Simulation summary

Calculations on an O atom (neighbours Ga at 1.82 Å (which has 4 O), Ga at 1.83 Å (4 O), Ga at 1.85 Å (4 O)) in amorphous Ga$_2$O$_3$ (defect-free, quenched sample 3, 1 eV broadening, energy scale calibrated to ZnO's measured peak) with r2SCAN with half a core hole (remark: such values missed their lab check; a learned potential made the glass) yield an O K-edge onset energy (σ = 0.25 Mb) of 533.96 eV, an E$_{centroid}$ (O K-edge XAS, 528–548 eV) of 539.81 eV and a photon energy at the only peak of the oxygen K-edge X-ray absorption spectrum of 539.1 eV.
Calculations on an O atom (neighbours Ga at 1.82 Å (which has 4 O), Ga at 1.84 Å (5 O), Zn at 2.10 Å (4 O)) in amorphous InGaZnO$_4$ (defect-free, quenched sample 2, 1 eV broadening, energy scale calibrated to ZnO's measured peak) with LAK with a full core hole on r2SCAN geometries (remark: such values missed their lab check; a learned potential made the glass) yield an O K-edge onset energy (σ = 0.25 Mb) of 532.45 eV, an E$_{centroid}$ (O K-edge XAS, 528–548 eV) of 538.42 eV, an energy position of peak 1 of 3 in the O K-edge X-ray absorption near-edge structure of 534.6 eV, an energy of the 2nd of 3 peaks in the O K-edge XANES of 538.1 eV and an energy of the 3rd of 3 absorption maxima at the oxygen K edge of 542.0 eV.
Calculations on an O atom (of a hydroxyl; neighbours Ga at 1.99 Å (which has 4 O), Zn at 2.03 Å (4 O), Zn at 2.15 Å (4 O); H at 0.969 Å; 0.97 Å from the defect) at interstitial H (charge +1; as a hydroxyl; nearest metals Ga at 2.4 Å, Zn at 2.4 Å, Zn at 2.6 Å, Ga at 3.2 Å and Zn at 3.4 Å) in a-InGaZnO (In:Ga:Zn = 1:3:6) (1 eV broadening, energy scale calibrated to ZnO's measured peak) with LAK with a full core hole on r2SCAN geometries (remark: such values missed their lab check; a learned potential made the glass) yield an O K-edge onset energy (σ = 0.25 Mb) of 533.54 eV, an E$_{centroid}$ (O K-edge XAS, 528–548 eV) of 539.35 eV, an energy position of peak 1 of 4 in the O K-edge X-ray absorption near-edge structure of 535.5 eV, an energy of the 2nd of 4 peaks in the O K-edge XANES of 537.3 eV, an energy of the 3rd of 4 absorption maxima at the oxygen K edge of 539.4 eV and an E$_{peak}$ (O K-edge XAS, peak 4 of 4) of 544.0 eV.
With r2SCAN with a full core hole, we obtain for an O atom (neighbours Ga at 1.90 Å (which has 4 O), Ga at 1.96 Å (4 O), In at 2.27 Å (5 O), In at 2.32 Å (5 O); 2.5 Å from the defect) at an O vacancy (charge +2; the missing O was bonded to 1 In and 2 Ga; nearest metals In at 2.1 Å, Ga at 2.2 Å, Ga at 2.3 Å, Ga at 2.7 Å and Ga at 3.2 Å) in amorphous In-Ga oxide (In:Ga = 1:1) (1 eV broadening, energy scale calibrated to ZnO's measured peak) (remark: such values missed their lab check; a learned potential made the glass; includes a lasting rearrangement of the glass) an O K-edge onset energy (σ = 0.25 Mb) of 532.50 eV, an E$_{centroid}$ (O K-edge XAS, 528–548 eV) of 538.44 eV, an energy position of peak 1 of 2 in the O K-edge X-ray absorption near-edge structure of 534.7 eV and an energy of the 2nd of 2 peaks in the O K-edge XANES of 538.8 eV.
Calculations on an O atom (neighbours Zn at 1.94 Å (which has 4 O), In at 2.14 Å (6 O), In at 2.22 Å (5 O), Ga at 2.24 Å (5 O)) in a-InGaZnO (In:Ga:Zn = 2:2:1) (defect-free, quenched sample 1, 1 eV broadening, energy scale calibrated to ZnO's measured peak) with LAK with a full core hole on r2SCAN geometries (remark: such values missed their lab check; a learned potential made the glass) yield an O K-edge onset energy (σ = 0.25 Mb) of 531.58 eV, an E$_{centroid}$ (O K-edge XAS, 528–548 eV) of 538.17 eV, an energy position of peak 1 of 4 in the O K-edge X-ray absorption near-edge structure of 533.5 eV, an energy of the 2nd of 4 peaks in the O K-edge XANES of 536.6 eV, an energy of the 3rd of 4 absorption maxima at the oxygen K edge of 539.6 eV and an E$_{peak}$ (O K-edge XAS, peak 4 of 4) of 544.4 eV.
Calculations on an O atom (of a hydroxyl; neighbours Ga at 1.97 Å (which has 4 O), Zn at 2.00 Å (4 O), Zn at 2.08 Å (4 O); H at 1.013 Å; 1.01 Å from the defect) at interstitial H (charge +1; as a hydroxyl; nearest metals Ga at 2.5 Å, Zn at 2.6 Å, Zn at 2.6 Å, Zn at 2.7 Å and Zn at 2.7 Å) in a-InGaZnO (In:Ga:Zn = 1:3:2) (1 eV broadening, energy scale calibrated to ZnO's measured peak) with LAK with a full core hole on r2SCAN geometries (remark: such values missed their lab check; a learned potential made the glass) yield an O K-edge onset energy (σ = 0.25 Mb) of 533.98 eV, an E$_{centroid}$ (O K-edge XAS, 528–548 eV) of 539.77 eV, an energy position of peak 1 of 2 in the O K-edge X-ray absorption near-edge structure of 536.1 eV and an energy of the 2nd of 2 peaks in the O K-edge XANES of 539.2 eV.
With r2SCAN with a full core hole, we obtain for an O atom (neighbours In at 2.13 Å (which has 5 O), In at 2.15 Å (6 O), In at 2.51 Å (6 O), In at 2.54 Å (6 O); 1.97 Å from the defect) at an O vacancy (charge +2; the missing O was bonded to 4 In; nearest metals In at 2.0 Å, In at 2.4 Å, In at 2.5 Å, In at 2.7 Å and In at 3.2 Å) in amorphous In2O3 (1 eV broadening, energy scale calibrated to ZnO's measured peak) (remark: such values missed their lab check; a learned potential made the glass; includes a lasting rearrangement of the glass) an O K-edge onset energy (σ = 0.25 Mb) of 531.29 eV, an E$_{centroid}$ (O K-edge XAS, 528–548 eV) of 537.78 eV, an energy position of peak 1 of 3 in the O K-edge X-ray absorption near-edge structure of 532.9 eV, an energy of the 2nd of 3 peaks in the O K-edge XANES of 536.7 eV and an energy of the 3rd of 3 absorption maxima at the oxygen K edge of 539.5 eV.
With LAK with a full core hole on r2SCAN geometries, we obtain for an O atom (neighbours Ga at 1.77 Å (which has 4 O), Zn at 2.01 Å (5 O), In at 2.06 Å (6 O)) in amorphous In-Ga-Zn oxide (In:Ga:Zn = 1:2:1) (defect-free, quenched sample 4, 1 eV broadening, energy scale calibrated to ZnO's measured peak) (remark: such values missed their lab check; a learned potential made the glass) an O K-edge onset energy (σ = 0.25 Mb) of 531.94 eV, an E$_{centroid}$ (O K-edge XAS, 528–548 eV) of 538.53 eV, an energy position of peak 1 of 3 in the O K-edge X-ray absorption near-edge structure of 535.1 eV, an energy of the 2nd of 3 peaks in the O K-edge XANES of 539.2 eV and an energy of the 3rd of 3 absorption maxima at the oxygen K edge of 542.4 eV.
With LAK with a full core hole on r2SCAN geometries, we obtain for an O atom (neighbours In at 2.05 Å (which has 5 O), In at 2.09 Å (6 O), In at 2.25 Å (6 O), In at 2.47 Å (6 O)) in a-In-Ga-O (cation ratio In:Ga = 3:1) (defect-free, quenched sample 1, rearranged to a lower form, 1 eV broadening, energy scale calibrated to ZnO's measured peak) (remark: such values missed their lab check; a learned potential made the glass) an O K-edge onset energy (σ = 0.25 Mb) of 531.42 eV, an E$_{centroid}$ (O K-edge XAS, 528–548 eV) of 538.39 eV, an energy position of peak 1 of 3 in the O K-edge X-ray absorption near-edge structure of 533.1 eV, an energy of the 2nd of 3 peaks in the O K-edge XANES of 537.4 eV and an energy of the 3rd of 3 absorption maxima at the oxygen K edge of 540.7 eV.
Calculations on an O atom (neighbours Ga at 1.80 Å (which has 4 O), Zn at 1.96 Å (4 O), Zn at 1.96 Å (4 O)) in a-InGaZnO (In:Ga:Zn = 1:1:2) (defect-free, quenched sample 2, 1 eV broadening, energy scale calibrated to ZnO's measured peak) with LAK with a full core hole on r2SCAN geometries (remark: such values missed their lab check; a learned potential made the glass) yield an O K-edge onset energy (σ = 0.25 Mb) of 532.03 eV, an E$_{centroid}$ (O K-edge XAS, 528–548 eV) of 538.43 eV, an energy position of peak 1 of 4 in the O K-edge X-ray absorption near-edge structure of 535.4 eV, an energy of the 2nd of 4 peaks in the O K-edge XANES of 537.1 eV, an energy of the 3rd of 4 absorption maxima at the oxygen K edge of 541.2 eV and an E$_{peak}$ (O K-edge XAS, peak 4 of 4) of 543.1 eV.
With LAK with a full core hole on r2SCAN geometries, we obtain for an O atom (neighbours Zn at 1.98 Å (which has 4 O), Zn at 1.99 Å (4 O), In at 2.24 Å (6 O), In at 2.38 Å (6 O)) in a-InGaZnO (In:Ga:Zn = 5:1:3) (defect-free, quenched sample 1, 1 eV broadening, energy scale calibrated to ZnO's measured peak) (remark: such values missed their lab check; a learned potential made the glass) an O K-edge onset energy (σ = 0.25 Mb) of 531.44 eV, an E$_{centroid}$ (O K-edge XAS, 528–548 eV) of 538.08 eV, an energy position of peak 1 of 4 in the O K-edge X-ray absorption near-edge structure of 533.5 eV, an energy of the 2nd of 4 peaks in the O K-edge XANES of 536.3 eV, an energy of the 3rd of 4 absorption maxima at the oxygen K edge of 537.9 eV and an E$_{peak}$ (O K-edge XAS, peak 4 of 4) of 542.8 eV.
Calculations on an O atom (neighbours In at 2.07 Å (which has 5 O), In at 2.10 Å (5 O), In at 2.24 Å (6 O), In at 2.33 Å (6 O)) in a-InGaZnO (In:Ga:Zn = 3:1:1) (defect-free, quenched sample 1, 1 eV broadening, energy scale calibrated to ZnO's measured peak) with r2SCAN with half a core hole (remark: such values missed their lab check; a learned potential made the glass) yield an O K-edge onset energy (σ = 0.25 Mb) of 531.45 eV, an E$_{centroid}$ (O K-edge XAS, 528–548 eV) of 538.49 eV, an energy position of peak 1 of 3 in the O K-edge X-ray absorption near-edge structure of 533.7 eV, an energy of the 2nd of 3 peaks in the O K-edge XANES of 537.9 eV and an energy of the 3rd of 3 absorption maxima at the oxygen K edge of 541.2 eV.